r²SCAN predicts that ZrO2:(In,Nb) in the polar Pca2₁ phase, on 12.5% and 12.5% of cation sites respectively (cell and ions relaxed to zero stress, single Zr24In4Nb4O64 SQS cell) has a one third of the trace of the static dielectric tensor at fixed strain of 27.6, a static relative permittivity εr along the long axis a at constant strain of 22.4, a static relative permittivity εr along the b axis at constant strain of 30.0 and an εcc(0) at fixed strain, c being the polar axis of 30.3.

r2SCAN+rVV10 predicts that monoclinic (P21/c) ZrO2 with Mg on 9.38% of the cation sites and compensating vacancies on 4.69% of the O sites (stress-free, one quasi-random Zr29Mg3O61 cell) has a one third of the trace of the static dielectric tensor at fixed strain of 18.5, a smallest principal component of the clamped static dielectric tensor of 16.3, an intermediate principal static dielectric constant at constant strain of 18.7 and an ε_max^S (static, largest principal value) of 20.4.

GGA-PBEsol predicts that t-ZrO2:Be (P42/nmc) with 3.12% Be on the cation sublattice and 1.56% charge-compensating V_O on the O sublattice (in-plane lattice fixed to the polar phase's (111) plane at +2% biaxial strain, most stable orientation of this phase, one Zr31BeO63 special quasirandom structure) (remark: the same calculation in r2SCAN+rVV10 missed its lab check; the tetragonal cell is distorted, and is tetragonal only on average) has a one third of the trace of the static dielectric tensor at fixed strain of 34.1, a static εzz at fixed strain, z along the film normal and the fourfold axis at about 55° to z of 26.9, a smallest principal component of the clamped static dielectric tensor of 21.6, an intermediate principal static dielectric constant at constant strain of 32.0 and an ε_max^S (static, largest principal value) of 48.9.

r2SCAN+rVV10 gives monoclinic (P21/c) ZrO2 with Ga on 12.5% of the cation sites and compensating vacancies on 3.12% of the O sites (clamped to the polar phase's (001) plane at +2% biaxial strain, in its own lowest orientation, one quasi-random Zr28Ga4O62 cell) (remark: not checked against measurements) a one third of the trace of the static dielectric tensor at fixed strain of 20.4, a clamped static ε⊥ with the long axis and the twofold axis in-plane of 22.6, a mean optical dielectric constant of 4.76, a smallest principal component of the clamped static dielectric tensor of 16.8, an intermediate principal static dielectric constant at constant strain of 21.7 and an ε_max^S (static, largest principal value) of 22.8.

r2SCAN+rVV10 gives polar orthorhombic (Pca21) ZrO2 with Y on 3.12% of the cation sites and V on 3.12% of the cation sites (stress-free, one quasi-random Zr30YVO64 cell) a one third of the trace of the static dielectric tensor at fixed strain of 27.6, a static relative permittivity εr along the long axis a at constant strain of 23.2, a static relative permittivity εr along the b axis at constant strain of 29.6 and an εcc(0) at fixed strain, c being the polar axis of 29.9.

DFT-LDA gives O-deficient monoclinic ZrO2 (P21/c) with 3.12% of O sites vacant and uncompensated (coherent with the polar phase's (001) plane at +2% biaxial strain, in its own energetically preferred orientation, Zr32O62 simulation cell) (remark: not checked against measurements; the gap is narrow, which makes responses unsure) a one third of the trace of the static dielectric tensor at fixed strain of 20.1, a clamped static ε⊥ with the long axis and the twofold axis in-plane of 22.9, a mean optical dielectric constant of 6.19, a smallest principal component of the clamped static dielectric tensor of 16.7, an intermediate principal static dielectric constant at constant strain of 20.7 and an ε_max^S (static, largest principal value) of 22.9.

GGA-PBEsol predicts that monoclinic Hf0.5Zr0.5O2, space group P21/c, doped with ytterbium (18.8% of cation sites) and containing 4.69% compensating oxygen vacancies (cell and ions relaxed to zero stress, single Hf13Zr13Yb6O61 SQS cell) has a one third of the trace of the static dielectric tensor at fixed strain of 18.6, a smallest principal component of the clamped static dielectric tensor of 16.5, an intermediate principal static dielectric constant at constant strain of 18.8 and an ε_max^S (static, largest principal value) of 20.4.

r²SCAN gives tetragonal (P42/nmc) ZrO2 with Y on 9.38% of the cation sites and V on 9.38% of the cation sites (stress-free, one quasi-random Zr26Y3V3O64 cell) (remark: the same calculation in r2SCAN+rVV10 missed its lab check) a one third of the trace of the static dielectric tensor at fixed strain of 38.7, a smallest principal component of the clamped static dielectric tensor of 24.4, an intermediate principal static dielectric constant at constant strain of 40.5 and an ε_max^S (static, largest principal value) of 51.1.

DFT-LDA gives monoclinic ZrO2, space group P21/c, doped with beryllium (3.12% of cation sites) and containing 1.56% compensating oxygen vacancies (cell and ions relaxed to zero stress, single Zr31BeO63 SQS cell) a one third of the trace of the static dielectric tensor at fixed strain of 19.1, a smallest principal component of the clamped static dielectric tensor of 15.8, an intermediate principal static dielectric constant at constant strain of 20.2 and an ε_max^S (static, largest principal value) of 21.3.

DFT-LDA gives rutile TiO2 with 3 Ti replaced by Zr in a supercell of 8 formula units (fixed-strain, single-domain calculation at 0 K on one stress-free quasirandom Cm structure, a ≤ b in the ideal rutile basis) (remark: the same calculation in r2SCAN+rVV10 missed its lab check; the cell is polar, so this may be a frozen ferroelectric's response; undoped rutile TiO2 comes out much too soft) a ⟨εs⟩ of 162, an a-axis static dielectric constant of 203, a static κ along the b axis of 194 and a c-axis static dielectric constant of 88.2.

r²SCAN predicts that Si-doped polar orthorhombic (Pca2_1) ZrO2 with Si on 3.12% of the cation sites and uncompensated vacancies on 3.12% of the O sites (cell and ions relaxed to zero stress, single Zr31SiO62 SQS cell) (remark: not checked against measurements) has a one third of the trace of the static dielectric tensor at fixed strain of 26.7, a mean optical dielectric constant of 5.48, a static relative permittivity εr along the long axis a at constant strain of 22.1, a static relative permittivity εr along the b axis at constant strain of 29.2 and an εcc(0) at fixed strain, c being the polar axis of 28.9.

DFT-LDA predicts that anatase TiO2 with 1 B for Ti and 1 F for O in 8 formula units (lowest arrangement found, stress-free, space group P1, the ideal anatase cell's axes a ≤ b, single domain at 0 K and fixed strain) (remark: the same calculation in r2SCAN+rVV10 missed its lab check; the cell is polar, so this may be a frozen ferroelectric's response) has a ⟨εs⟩ of 33.6, an a-axis static dielectric constant of 42.9, a static κ along the b axis of 33.9 and a c-axis static dielectric constant of 24.0.